R-type MoSe2/WSe2 heterobilayer (MoSe2 on top) with AbA CaC stacking, sites lettered from the bottom, anions in capitals, strained to a common lattice, in an applied vertical field D/ε0, positive upward, atoms held fixed, steps are vacuum above minus below, without the applied field's own drop; r2SCAN+rVV10 (remark: not checked against measurements); Δφ (D/ε_0 = 2 V/nm): 2232.6 mV
a 3-layer stack of H-MoTe2 in AbA CaC AbA stacking, sites lettered from the bottom, anions in capitals, in an applied vertical field D/ε0, positive upward, atoms held fixed, steps are vacuum above minus below, without the applied field's own drop; DFT-LDA (remark: not checked against measurements); Δφ (D/ε_0 = 2 V/nm): 3796.1 mV
3-layer stack of BN in Ab Bc Ca stacking, planes listed from the bottom, A/B/C for anions, vertical displacement field given as D/ε0, positive values point upward, coordinates frozen, lower vacuum potential subtracted from upper, not counting the external field's own drop; r2SCAN+rVV10 (remark: not checked against measurements); Δφ (D/ε_0 = 2 V/nm): 1472.8 mV
AbA BcB CaC van der Waals homostructure of 3 WSe2 layers, planes listed from the bottom, A/B/C for anions, vertical displacement field given as D/ε0, positive values point upward, coordinates frozen, lower vacuum potential subtracted from upper, not counting the external field's own drop; rev-vdW-DF2 (remark: not checked against measurements); Δφ (D/ε_0 = 2 V/nm): 3295.9 mV
an antiparallel bilayer of HfS2 in AbC AcB stacking, sites lettered from the bottom, anions in capitals, in an applied vertical field D/ε0, positive upward, atoms held fixed, steps are vacuum above minus below, without the applied field's own drop; r2SCAN+rVV10 (remark: not checked against measurements); Δφ (D/ε_0 = 2 V/nm): 1889.5 mV
R-type MoSe2 homobilayer with AbA BcB stacking, planes listed from the bottom, A/B/C for anions, vertical displacement field given as D/ε0, positive values point upward, coordinates frozen, lower vacuum potential subtracted from upper, not counting the external field's own drop; DFT-LDA (remark: not checked against measurements); Δφ (D/ε_0 = 2 V/nm): 2181.6 mV
antiparallel HfSe2 homobilayer with the stacking sequence AbC AcB, planes listed from the bottom, A/B/C for anions, vertical displacement field given as D/ε0, positive values point upward, coordinates frozen, lower vacuum potential subtracted from upper, not counting the external field's own drop; rev-vdW-DF2 (remark: not checked against measurements); Δφ (D/ε_0 = 2 V/nm): 2194.7 mV
4-layer MoS2 nanosheet with AbA–BcB–AbA–BcB interlayer registry, planes listed from the bottom, A/B/C for anions, vertical displacement field given as D/ε0, positive values point upward, coordinates frozen, lower vacuum potential subtracted from upper, not counting the external field's own drop; rev-vdW-DF2 (remark: not checked against measurements); Δφ (D/ε_0 = 2 V/nm): 4122.9 mV